We ran r²SCAN+rVV10 on the reaction O-H* + O-La(C5H5)2* → (O)2La(C5H5)* + CpH (later ligand exchange; following O-H* + LaCp3 → O-La(C5H5)2* + CpH; the grafted La is bonded to one O and two OH of the surface) on amorphous SiO2 with a surface OH density of 4.1 nm⁻² (1.45 nm² cell) (remark: one patch of a glass that a learned potential made) and found that its highest occupied level of the slab relative to the vacuum level after the reaction and removal of any gaseous product is -6.12 eV, its post-reaction slab LUMO (vs. vacuum, any volatile product removed) is -2.18 eV and its Δμ_⊥ per cell after the step vs. the surface before it (positive outward, any gas product removed) is -0.15 e Å.
When N on O's site next to Si on Hf's site in HfO2 (Pca21) (charge -1, at a 4-fold site of O, C1 symmetry, local vibrational mode: the 3rd highest of 3) is calculated with r2SCAN (remark: its lab check passed, but had no case like this; the structure may be metastable in r2SCAN; may lie within the host's longitudinal optical band), the harmonic frequency is 799 1/cm.
We ran HSE06 on r²SCAN geometries on a Zn atom (bonded to 4 O; 3.57 Å from the defect) at an O vacancy (charge 0; the missing O was bonded to 1 Ga and 3 Zn; nearest metals Zn at 1.2 Å, Ga at 1.9 Å, Zn at 2.3 Å, Zn at 2.6 Å and Zn at 3.6 Å) in a-In–Ga–Zn–O with cation ratio In:Ga:Zn = 2:1:2 (remark: such values missed their lab check; a learned potential made the glass; the sign means little, as η is near 1) and found that its ⁶⁷Zn quadrupole coupling constant (C_Q) is -23.6 MHz.
When the reaction CuI* + Al* → AlI* + Cu* on Al/Cu-terminated η2-CuAl(001) (axes b < c < a) is calculated with RPBE//rev-vdW-DF2, the barrier height from the separately adsorbed reactants is 0.69 eV.